Q: What does r2SCAN give for a silver-on-titanium substitution (AgTi) in Hf2Nb2TiC5 in R3m (1 out of 4)?
A: The substitutional energy is 7.6 eV.

Task: estimate the Stillinger-Weber (force field) result for the (100) surface of CdZnS2 in P-4m2 (5.9 Å film).
Answer: surface energy 1.0 J/m2

Task: estimate the PBEsol result for an antimony-on-germanium substitution (SbGe) in Li2SnGeS4 in Cm (1 out of 4).
Answer: computed largest E_g near the Fermi energy 0.623 eV and computed HOMO-LUMO gap 0.000 eV

Task: estimate the HSE06 result for a neutral Rb vacancy in Rb2PdSe2 in Immm (35-atom cell, from the pure elements) (remark: doubtful: it includes the strain energy of another functional's geometry).
Answer: formation enthalpy 2.8 eV

Task: estimate the LDA result for the (1 1 0) face of Zr3Ti2N5 in I4/mmm (8.9 Å slab).
Answer: work function φ 2.7 eV

Task: estimate the r2SCAN result for the neutral aluminum vacancy (VAl) (next to 6 Al, 6 Cu and 2 Ni) in NiCu5Al6 in Cmmm (36-atom supercell) (remark: doubtful: a label or description may not fit the structure that was computed).
Answer: mean outward displacement of first-shell atoms from the defect site -0.041 Å

Task: estimate the MS0 result for a film, in (0001) orientation, of Pt2Cu (~13 Å thick, outermost Pt replaced by Au).
Answer: DOS near E_F (about ±0.2 eV) 0.608 states/eV per atom

Q: What does LDA give for a chlorine-on-selenium substitution (ClSe) (site 2 of 4) in WMo3Se8 in P-6m2 (12.5% Cl substitution) (remark: doubtful)?
A: The net spin magnetization integrated over the cell is 0.138 μB and the maximum local spin moment is 0.081 μB.